Formula & Space group & Case & Method & Calculated direct band gap [eV] \\
\hline
InAl2B2As5 & Cm & (010) surface, 3.8 Å film & HISS & 2.519 \\
AgBi$_{2}$O$_{3}$F & No. 11 & (010) face, 3.5 Å thick film & DFT (LDA) & 2.786 \\
KBaSb & No. 216 & (110) face, 11.5 Å thick film & LAK & 1.110 \\
In3Al2PAs4 & Imm2 & (100) surface, 4.1 Å film & N12-SX & 2.568 \\